DFT results

Compound; Space group; System; Theory; Remark; Result; experiment
L12-ordered Pd₃Co; -; -; r2SCAN meta-GGA; doubtful; "density 11.03 g/cm³; mean distance to the nearest neighbour 2.721 Å"; -
monoclinic ordered YSn₀.₅Ge₀.₅; No. 6; -; r2SCAN meta-GGA; -; "density 6.091 g/cm³; mean distance to the nearest neighbour 2.924 Å; mean distance from Sn to its 9 nearest neighbours 3.079 Å; mean distance from Ge to its 9 nearest neighbours 3.075 Å"; -
rhombohedral Zn₂Cu₂MgO₅; No. 160; -; r2SCAN meta-GGA; -; "density 5.200 g/cm³; mean distance to the nearest neighbour 1.943 Å; lattice constant a 3.201 Å; lattice constant c 39.10 Å; mean distance from the Cu site to its 4 nearest neighbours 1.959 Å"; -
Hg2CuTi-type GaCoTi₂; -; -; r2SCAN meta-GGA; doubtful; "density 6.592 g/cm³; mean distance to the nearest neighbour 2.638 Å; lattice constant a 6.092 Å; mean distance from the Ti site to its 8 nearest neighbours 2.638 Å"; -
hexagonal cobaltous sulfide; -; -; r2SCAN meta-GGA; -; "density 6.130 g/cm³; mean distance to the nearest neighbour 2.310 Å; lattice constant a 3.299 Å; lattice constant c 5.232 Å; mean distance from the Co site to its 6 nearest neighbours 2.310 Å"; density = 5.45 g/cm³ (sulfur-rich CoS1+x, x = 0.04-0.13), a = 3.374, c = 5.188 Å (B8)
monoclinic Ba₄CaSe₃S₂; No. 8; -; r2SCAN meta-GGA; -; "density 4.442 g/cm³; mean distance to the nearest neighbour 3.066 Å; lattice constant a 14.32 Å; lattice constant b 6.490 Å; lattice constant c 10.12 Å; β of the conventional cell 134.9 °"; -
rock salt tantalum(IV) carbide; No. 225; -0.8% isotropic strain within the (110) plane; r2SCAN meta-GGA; -; "density 14.57 g/cm³; mean distance to the nearest neighbour 2.213 Å; shortest distance from C to its first shell of neighbours 2.213 Å; longest distance from C to its first shell of neighbours 2.229 Å; strain normal to the (110) plane 0.569 %"; unstrained TaC (face-centred cubic, Fm-3m): density = 14.3 g/cm³
GaB7N8; P3m1; -; r2SCAN meta-GGA; -; "density 4.080 g/cm³; mean distance to the nearest neighbour 1.585 Å; lattice constant a 5.279 Å; lattice constant c 4.341 Å; mean distance from Ga to its 4 nearest neighbours 1.809 Å; mean distance from B to its 4 nearest neighbours 1.597 Å"; -
orthorhombic Ru₄SrBaP₄; No. 65; -; r2SCAN meta-GGA; -; "density 6.494 g/cm³; mean distance to the nearest neighbour 2.526 Å; lattice constant a 5.706 Å; lattice constant b 11.83 Å; lattice constant c 5.705 Å; mean distance from Ba to its 22 nearest neighbours 3.640 Å"; -
monoclinic WNa₂O₂F₄; No. 12; -; r2SCAN meta-GGA; -; "density 4.158 g/cm³; mean distance to the nearest neighbour 1.951 Å; lattice constant a 11.39 Å; lattice constant b 5.274 Å; lattice constant c 4.837 Å; β of the conventional cell 111.7 °"; -
Ba2MgInAl6; C222; -; r2SCAN meta-GGA; -; "density 3.817 g/cm³; mean distance to the nearest neighbour 2.899 Å; lattice constant a 6.560 Å; lattice constant b 11.63 Å; lattice constant c 6.567 Å; mean distance from Mg to its 4 nearest neighbours 2.795 Å"; -
CaZnMo2O8; I-4; -; r2SCAN meta-GGA; -; "density 4.965 g/cm³; mean distance to the nearest neighbour 1.875 Å; lattice constant a 5.082 Å; lattice constant c 11.02 Å; mean distance from Ca to its 8 nearest neighbours 2.393 Å; mean distance from Zn to its 8 nearest neighbours 2.311 Å"; -